Calculated properties

## wurtzite-structure (B4) CoO(0001) with 5.7 bridging OH per nm², standing in for the native oxide of cobalt, reaction C6H11O* + H* → C6H12O at a full inhibitor layer of 3-hexyne (bound by hexyne + H* → C6H11*; 2.8 per nm²), 1.40 nm² supercell
transition-state theory on r2SCAN+rVV10 results
remark: this method missed its lab check on layers' densities and losses; the saddle may be that of another motion
log10 of the net rate per site in s⁻¹, ignoring competing reactions (150 °C): -9.7
log10 of the net rate per site in s⁻¹, ignoring competing reactions (250 °C): -4.3
log10 of the net rate per site in s⁻¹, ignoring competing reactions (350 °C): -0.9
log10 of the net rate per site in s⁻¹, ignoring competing reactions (450 °C): 1.3

## clean TiN(100) versus NH2/NH-terminated amorphous Si3N4 (4.3 and 4.3 nm⁻², respectively), initial uptake of bis(N,N'-diisopropylacetamidinato)manganese with no inhibitor, p_precursor = 10 Pa
transition-state theory on optB88-vdW//r2SCAN+rVV10 (no better than guessing on published processes) results
remark: r2SCAN+rVV10 missed its lab check on sticking probabilities; first steps on ideal surfaces, not a film's selectivity; one patch of a glass that a learned potential made; the slab has a lower form; this approach missed its lab check on selectivity; uptake on Si3N4 may be too high; uptake on TiN(100) may be too high
log10 of the uptake rate on TiN(100) over that on Si3N4 (150 °C): 1.1
log10 of the uptake rate on TiN(100) over that on Si3N4 (250 °C): 1.2
log10 of the uptake rate on TiN(100) over that on Si3N4 (350 °C): 1.2

## OH-terminated a-MoO3 (4.1 OH/nm²) as a model for molybdenum native oxide, reaction O-[C3H9Si]* + MoCl5 → O-MoCl4* + [C3H9Si]Cl at a full inhibitor layer of (dimethylamino)trimethylsilane (bound by SiMe3(NMe2) + H* → SiC3H9* + C2H7N; 2.7 per nm²), supercell area 1.46 nm², p_gas = 10 Pa
transition-state theory on rev-vdW-DF2//r2SCAN+rVV10 results
remark: not checked against measurements; an unconfirmed saddle; one patch of a glass that a learned potential made; with estimated vibrations
log10 of the rate constant of the reaction from the adsorbed state in s⁻¹ (400 °C): -7.6

## bare W(110), tetrakis(dimethylamido)hafnium adsorbed on a full inhibitor layer of pentanenitrile (bound by BuCN → C5H8N* + ½ H2; 2.7 per nm²), 1.48 nm² cell
r2SCAN+rVV10 results
remark: not checked against measurements
molecular adsorption energy (negative if bound): -0.92 eV